With r2SCAN, with a core hole, we obtain for Na4Au3Al (R3m) (element: Al) a mean EB(Al 2p3/2) with the core hole included of 72.40 eV and a ΔEB of Al 2p3/2 (max − min over sites) of 0.00 eV. With r²SCAN, we obtain for the (101) surface of BeGeAs2 (I-42d) a surface energy per unit area of 1.0 J m⁻². Calculations on La4MgMo2O12 (R-3) with r2SCAN+U yield a theoretical density of 6.68 g/cm3 and an energy above the lowest-energy combination of other phases of 25 meV atom⁻¹. Calculations on SrSi6 (Cmcm) with r²SCAN yield a volume of 19 Å3/atom.